Calculated properties

otherwise hydrogen-terminated Si(110) surface, band of the rock of GeH3 bonded to Ge (4 modes per cell) at the reacting site after the step Ge2H6(g) → GeH3* + GeH3* (at two bonded surface atoms (bare Ge and bare Ge)), simulation cell of 1.3 nm²
functional: DFT-PBEsol
remark: not checked against measurements; the product may have lower forms
I_IR per cell (E ⊥ surface): 1.9 km/mol

gaseous Fe(C10H14O2)(CO)3 (C10H14O2 has SMILES CCCC(=O)OC1=CC=CCC1), corresponding to the crystal of space group P21/c with a primitive cell of 4 formula units
functional: rev-vdW-DF2
permanent electric dipole moment (μ): 4.25 D
harmonic wavenumber of the lowest-frequency vibrational mode: 32 cm^-1
mean r(Fe–C): 1.949 Å

ordered Hf0.5Zr0.5O2 [Pc], La_{Zr}-N_{O}, polar orthorhombic phase, alternating Hf/Zr (001) layers, charge state 0, O site coordinated by 2 Zr (2.04–2.16 Å) and 1 Hf (2.13 Å)
functional: DFT (r2SCAN)
O Bader charge (one atom, 2.5 Å from the defect center): -1.31 e
O Bader charge (one atom, 2.6 Å from the defect center): -1.34 e
Zr Bader charge (one atom, 2.7 Å from the defect center): 2.61 e
O Bader charge (one atom, 2.7 Å from the defect center): -1.30 e
Hf Bader charge (one atom, 2.7 Å from the defect center): 2.58 e
O Bader charge (one atom, 2.8 Å from the defect center): -0.98 e

subsurface interstitial O under the Ru(10-10) surface, the most weakly bound atom of an adsorbed layer of 4.3 O atoms/nm² (3 per cell), with the others left on the surface, most stable site 2.15 to 4.3 Å deep
functional: r2SCAN+rVV10 on rescaled rev-vdW-DF2 geometries
remark: the same calculation in rev-vdW-DF2 missed its lab check on pure metals
relative energy vs. surface O: 3.88 eV

amorphous phase of Hf2Si2O5N2, reaction Si-N + H2 → Si-H + H-N of one molecule with one Si-N bond, at one 1.68 Å bond picked as typical, with the attacked Si bonded to 2 O and 2 N, and the leaving N to 2 Si and 1 Hf at angles of 126° and 134° to the bond, with the molecule beside it, before it reacts
functional: r2SCAN+rVV10
remark: a learned potential made the glass
separation between the Si under attack and the departing N: 1.69 Å
interatomic distance from the attacked Si center to the attacking H of the reacting molecule: 2.69 Å
internuclear distance r between the attacking and transferred H atoms of the molecule: 0.74 Å
separation between the departing nitrogen and the hydrogen being transferred: 2.30 Å

Cu [Fm-3m], substitutional Mn-P pair (both on Cu sites), supercell with 108 lattice sites
functional: DFT (r2SCAN)
Mn–P distance in the lowest-energy configuration found: 2.56 Å

amorphous Ga-Zn oxide (Ga:Zn = 1:1), Zn atom (bonded to 4 O and 1 H; to 4 O without the defect; 1.82 Å from the defect) at interstitial H (charge -1; as H on metal; nearest metals Zn at 1.6 Å, Zn at 1.8 Å, Ga at 2.9 Å, Zn at 3.2 Å and Zn at 3.3 Å)
functional: LAK on r2SCAN geometries
remark: such values missed their lab check; a learned potential made the glass; usually not the lowest form at this charge
⁶⁷Zn C_Q: 7.7 MHz

the reaction MoH2(EtCp)2* → MoH(EtCp)2* + H* on Mo(110) precovered with 1.7 (EtCp) per nm², 1.75 nm² cell
functional: optB88-vdW//rev-vdW-DF2
remark: the same calculation in rev-vdW-DF2 missed its lab check on clean surfaces' barriers; an adsorbate's ring lies on the surface, and has nearly left its metal
barrier height from the adsorbed reactant to the transition state: 0.19 eV

the reaction RhCp(CO)2(g) + 29/4 O2(g) → Rh(s) + 7 CO2(g) + 5/2 H2O(g)
functional: optB88-vdW//rev-vdW-DF2
remark: this method missed its lab check, putting depositions too far uphill
ΔE_el for the reaction: -31.45 eV
thermodynamic driving force as ΔG of reaction at 200 °C, each gas at 1 bar: -31.65 eV
thermodynamic driving force as ΔG of reaction at 300 °C, each gas at 1 bar: -31.75 eV
thermodynamic driving force as ΔG of reaction at 400 °C, each gas at 1 bar: -31.84 eV

clean (-111) face of ZrO2 in the monoclinic phase, C atom (bonded to 2 H, C and Ga; C-C 1.53 Å, C-Ga 2.00 Å) of intact adsorbed GaEt3, adsorbate coverage of 0.75 per nm²
functional: HSE06 ΔSCF on r2SCAN+rVV10 geometries
remark: not checked against measurements
C 1s BE shift from C bonded to 2 H, C and Ga in gaseous GaEt3: -0.92 eV

reactant complex of the gas-phase protolysis MoCp2Cl2 + N2H4 → Mo(NH2NH)Cp2Cl + HCl, 2S+1 = 1
functional: ωB97X-D3(BJ)
entropy with respect to the infinitely separated reactants (298 K, 1 bar): -157.5 J/(mol K)
sum of Hirshfeld charges on the atoms of the first reactant: -0.01 e

Hf [P63/mmc], Re_Hf at the (0001) I2 stacking fault
functional: RPBE on r2SCAN geometries
remark: not checked against measurements; a lower structure may be missing
E_seg at the site nearest the fault plane, negative for binding: 0.037 eV
ΔE_seg (most favorable site near the fault, negative = segregation favored): -0.153 eV